Computed values

At the PBE level, ordered Sc0.5Al0.5N (R-3m, No. 166) (+1% biaxial strain parallel to (10-10), zero out-of-plane strain) shows a computed band gap of 0.81 eV. At the optB86b-vdW level, zinc blende Si0.5Ge0.5 (F-43m, No. 216) shows a cell volume per atom of 21.9 A^3/atom. At the r2SCAN+D3(BJ) level, ScInTe3 (P3m1, No. 156) shows a cell volume per atom of 34.7 A^3/atom. According to PET-OMAD-S (machine-learned potential), ordered Hf0.75Zr0.25O2 (Amm2, No. 38) (-1.5% biaxial strain parallel to (010)) has an E(ε) − E(0) of 4.636 meV atom⁻¹ and a half-trace of the in-plane stress tensor (compression negative) of -4.722 GPa. According to PET-MAD-S 1.6 (machine-learned potential), ordered Sn0.25Si0.25Ge0.5 (P-4m2, No. 115) has a cell volume per atom of 24.9 A^3/atom. According to optB88-vdW, SrSnO2 (P4mm, No. 99) (remark: doubtful) has a mh* (harmonic average over directions) of 0.717 mₑ. According to r2SCAN, InAlAsSb (Pm) (remark: without LO-TO splitting) has a highest Γ-point phonon frequency of 337 1/cm. According to rev-vdW-DF2, ScGe2SbTe5 (P3m1) has a cell volume per atom of 29.2 A^3/atom. At the PBEsol level, Zr2Ta (P3m1, No. 156) shows a cell volume per atom of 20.3 A^3/atom. According to PBEsol, hcp Ir (P63/mmc) (-1% biaxial strain in the (0001) plane) has a N(E) within ~0.2 eV of EF of 1.114 states/eV per atom, an E(ε) − E(0) of 6.213 meV atom⁻¹ and a half-trace of the in-plane stress tensor (compression negative) of -7.073 GPa. At the PBEsol level, CsCl-type ruthenium monosilicide (Pm-3m, No. 221) shows a cell volume per atom of 12.4 A^3/atom. According to PBE, an atomically thin sheet of ordered PbSnI3.5Br0.5 (isotropic in-plane strain of +2%) has an E(ε) − E(0) of 2.552 meV atom⁻¹ and an avg. in-plane σ2D (tension > 0) of 0.353 N/m. According to LDA, ordered ZnS0.2Se0.6Te0.2 (Imm2, No. 44) (+1.5% biaxial strain parallel to (001)) has a mh* (harmonic average over directions) of 0.253 mₑ, an E(ε) − E(0) of 2.244 meV atom⁻¹ and a half-trace of the in-plane stress tensor (compression negative) of 1.043 GPa. According to PBE, MnFe2CoNi8 (P4/mmm) (-1.5% uniaxial strain along [001]) has an average transverse strain of 0.565 %. According to MACE-MPA-0+D3(BJ) (machine-learned potential), orthorhombic strontium stannate (Pnma, No. 62) has a formation energy per atom of -2.52 eV atom⁻¹. According to LDA, Y2In3AlN6 (Cm) has a conduction-band effective mass of 0.09 mₑ.